First-principles data

## RbCdSbBr6 (space group P312)
rSCAN results
remark: doubtful: it includes the strain energy of another functional's geometry
heat of formation: -1.21 eV atom⁻¹